First-principles data

BaInAsO (Pmc2₁, No. 26), holes | HSE06 + spin-orbit coupling | Seebeck coefficient at 900 K (doping 1e+18 per cm³): 631 μV/K | Seebeck coefficient at 900 K (doping 1e+19 per cm³): 445 μV/K | Seebeck coefficient at 900 K (doping 1e+20 per cm³): 251 μV/K | Seebeck coefficient at 900 K (doping 1e+21 per cm³): 84 μV/K
BaRh₂Ge₂ (I4/mmm, No. 139), holes | HSE06 + spin-orbit coupling | Seebeck coefficient at 300 K (doping 1e+18 per cm³): 1 μV/K | Seebeck coefficient at 300 K (doping 1e+19 per cm³): 1 μV/K | Seebeck coefficient at 300 K (doping 1e+20 per cm³): 1 μV/K | Seebeck coefficient at 300 K (doping 1e+21 per cm³): 2 μV/K
Ba4SrAu2O8 (I4/mmm), electrons | HSE06 + spin-orbit coupling | highest power factor over relaxation time (300 K): 4.9 ×10¹⁰ W/(m K² s) | highest power factor over relaxation time (600 K): 14 ×10¹⁰ W/(m K² s) | highest power factor over relaxation time (900 K): 24 ×10¹⁰ W/(m K² s)
PtP₂O₆F₂ (P3̄, No. 147), at T = 300 K | r2SCAN+rVV10 | cubic forces at classical thermal displacements percent of harmonic: 13 | four phonon percent of heat carrying phonons scattering: 17 | tunnelling percent of conductivity: 3